DFT results

HSE06 ΔSCF on r2SCAN+rVV10 geometries predicts that a surface Zr atom (bonded to 6 O, and to Br of the adsorbate; 0.8 Å below the adsorbate-free surface's top heavy atom) beside reacted Br2 (split into Br (on Zr) and Br (on O and Zr)) on bare ($\bar{1}$11) surface of monoclinic ZrO$_{2}$ (coverage 0.75 per nm²) (remark: its lab check passed, but had no case like this; other products may be lower; less sure for a transition metal in a compound) has a ΔE$_{B}$(Zr 3d5/2) relative to the substrate line of -0.11 eV.